First-principles data

At the r²SCAN level, YTi$_{5}$ (P$\bar{6}$2m) shows a nearest neighbours (Ti–Ti) of 2.91 Å and a nearest neighbours (Y–Ti) of 3.10 Å.
According to r2SCAN+rVV10, C$_{2}$H$_{4}$NaO$_{6}$P (P2/c) has a nearest neighbours (H–O) of 1.02 Å, a nearest neighbours (H–C) of 1.09 Å, a nearest neighbours (C–O) of 1.22 Å, a nearest neighbours (P–O) of 1.50 Å and a nearest neighbours (Na–O) of 2.30 Å.
At the r²SCAN level, LiDyO$_{2}$ (P2$_{1}$/c) shows a nearest neighbours (Li–O) of 1.88 Å and a nearest neighbours (Dy–O) of 2.20 Å.
At the r2SCAN+rVV10 level, RbY3Ag2Te6 (C2/m) shows a nearest neighbours (Ag–Te) of 2.72 Å, a nearest neighbours (Y–Te) of 3.02 Å and a nearest neighbours (Rb–Te) of 3.48 Å.
According to r2SCAN+U+rVV10, Cs2MnBr4Cl2 (I4/mmm) has a nearest neighbours (Mn–Cl) of 2.30 Å, a nearest neighbours (Mn–Br) of 2.49 Å and a nearest neighbours (Cs–Cl) of 3.67 Å.
According to r²SCAN, CeAcTaN$_{4}$ (Cmcm) has a nearest neighbours (Ta–N) of 1.92 Å, a nearest neighbours (Ce–N) of 2.08 Å and a nearest neighbours (Ac–N) of 2.52 Å.
According to r²SCAN, NaGaOS (Pmc21) has a nearest neighbours (Ga–O) of 1.83 Å, a nearest neighbours (Ga–S) of 2.29 Å and a nearest neighbours (Na–O) of 2.35 Å.
At the r²SCAN level, Ti5Ta2Mo5 (C2/m) shows a nearest neighbours (Ti–Mo) of 2.61 Å, a nearest neighbours (Ta–Mo) of 2.63 Å and a nearest neighbours (Mo–Mo) of 2.65 Å.
According to r²SCAN, SrAg$_{2}$Au$_{3}$ (P6/mmm) has a nearest neighbours (Ag–Au) of 2.83 Å and a nearest neighbours (Sr–Ag) of 3.27 Å.
According to r²SCAN, SrCr$_{5}$Se$_{8}$ (Cm) has a nearest neighbours (Cr–Se) of 2.47 Å and a nearest neighbours (Sr–Se) of 3.19 Å.
According to r2SCAN+U+rVV10, K2CoI4 (P21/m) has a nearest neighbours (Co–I) of 2.61 Å and a nearest neighbours (K–I) of 3.47 Å.
At the r²SCAN level, SrAg$_{2}$GaS$_{4}$ (I$\bar{4}$2m) shows a nearest neighbours (Ga–S) of 2.28 Å, a nearest neighbours (Ag–S) of 2.53 Å and a nearest neighbours (Sr–S) of 3.09 Å.